Simulation summary

| Formula | Space group | Functional | Plasma frequency ωp [eV] | √⟨v_F²⟩ [×10⁵ m/s] | Resistivity–mean free path product (ρλ) [×10⁻¹⁶ Ω m²] | Minimum plasma energy ħω_p [eV] | Maximum plasma frequency [eV] | ρλ along the most favorable axis [×10⁻¹⁶ Ω m²] |
|---|---|---|---|---|---|---|---|---|
| Mg3ZrIr4 | P4/mmm | DFT-r2SCAN | 6.19 | 8.42 | 11.3 | 6.08 | 6.38 | 11.1 |
| VPd₄Cu | No. 47 | DFT-r2SCAN | 3.42 | 3.30 | 15.2 | 2.88 | 4.13 | 12.2 |
| V₂ZnGa | No. 123 | DFT-r2SCAN | 3.95 | 4.98 | 16.4 | 3.87 | 4.10 | 14.1 |
| Zr₆As₂N | No. 12 | DFT-r2SCAN | 2.88 | 3.23 | 20.2 | 1.85 | 3.76 | 12.2 |
| RbBaAg₂Te₄ | No. 107 | r²SCAN+rVV10 | 4.42 | 9.94 | 33.3 | 0.09 | 5.42 | 22.2 |
| CePa₉O₂₀ | No. 2 | DFT-r2SCAN | 0.27 | 0.61 | 456 | 0.14 | 0.38 | 251 |
| La4Ni3Pb4 | R3 | DFT-r2SCAN | 1.63 | 1.92 | 38.7 | 1.59 | 1.72 | 37.1 |
| La₂CuAl | No. 11 | DFT-r2SCAN | 2.60 | 3.67 | 27.9 | 2.21 | 2.83 | 23.3 |
| Sc₄Sb₂AsS | No. 10 | DFT-r2SCAN | 3.57 | 6.07 | 23.6 | 3.30 | 3.73 | 21.9 |
| LaRh₂GaSi | No. 107 | DFT-r2SCAN | 4.40 | 5.01 | 14.8 | 3.43 | 5.88 | 8.86 |
| HoMg₂Cu₉ | No. 194 | DFT-r2SCAN | 4.65 | 5.34 | 13.4 | 3.57 | 6.27 | 7.87 |
| Mg₃Pd₇Si₄ | No. 12 | DFT-r2SCAN | 4.04 | 5.55 | 18.2 | 3.92 | 4.23 | 17.1 |
| TaMo₂ | No. 164 | DFT-r2SCAN | 7.18 | 8.26 | 8.23 | 6.84 | 7.35 | 8.04 |
| LaYAu₂Bi₄ | No. 99 | r²SCAN+rVV10 | 4.37 | 7.69 | 22.7 | 2.99 | 4.92 | 19.3 |
| Rh₃PdSn₄ | No. 6 | DFT-r2SCAN | 4.74 | 6.26 | 14.9 | 3.04 | 5.92 | 9.99 |
| Au10Zn2Bi | Fmmm | DFT-r2SCAN | 5.12 | 7.66 | 15.3 | 4.49 | 5.84 | 12.3 |
| NiIr₃Sb₈ | No. 10 | DFT-r2SCAN | 3.61 | 6.07 | 23.8 | 2.50 | 4.55 | 14.9 |
| Ti₅Sn₄ | No. 193 | DFT-r2SCAN | 2.41 | 3.06 | 27.5 | 2.19 | 2.80 | 23.2 |
| Ba₂Pd₄Ga₃Sn | No. 115 | DFT-r2SCAN | 4.25 | 5.43 | 15.7 | 2.69 | 4.85 | 12.0 |
| Nb₂VRu | No. 123 | DFT-r2SCAN | 5.41 | 5.67 | 10.2 | 5.14 | 5.54 | 9.76 |
| Zr₃PdCu₂Al₃ | No. 189 | DFT-r2SCAN | 2.65 | 3.24 | 23.7 | 2.00 | 3.61 | 13.6 |
| Cu₂Au₃Zn | No. 65 | DFT-r2SCAN | 8.37 | 12.0 | 8.61 | 8.32 | 8.43 | 8.35 |
| Co₃NiSb₁₂ | No. 148 | DFT-r2SCAN | 1.73 | 3.07 | 55.2 | 1.59 | 1.80 | 51.8 |
| Ta₄CTe₅ | No. 12 | DFT-r2SCAN | 2.10 | 3.59 | 44.4 | 1.59 | 2.55 | 35.1 |